Computed values

[PBE0-D3(BJ)//ωB97X-D3(BJ)] dissociative electron attachment to gas-phase WSF yielding S⁻ and WF (remark: not checked against measurements): 0 K thermochemical limit for the reaction = 3.54 eV